Calculated properties

Task: estimate the DFT (PBE) result for the monoclinic In2GaAlN4(010) surface [No. 8] (t_film = 6.7 Å).
Answer: calculated energy gap 1.01 eV

Task: estimate the HSE06@PBE result for a (001) film of TeO2 (tellurium dioxide) (thickness ~9 Å, Se replacing the outermost Te atoms).
Answer: E_vac − E_CBM 3.39 eV

Q: What does r²SCAN+rVV10 give for N_{C} (q = 0) in tetragonal ZrNbCN [No. 123] (32-atom cell, chemical potentials of the pure elements) (remark: doubtful: it includes the strain energy of another functional's geometry)?
A: The defect formation energy is -1.85 eV.

Task: estimate the r2SCAN meta-GGA result for Sb_{Bi} in hexagonal BiPd [No. 194] (12.5% Sb-doped).
Answer: average DOS within approximately ±0.4 eV of the Fermi level 0.456 states/eV per atom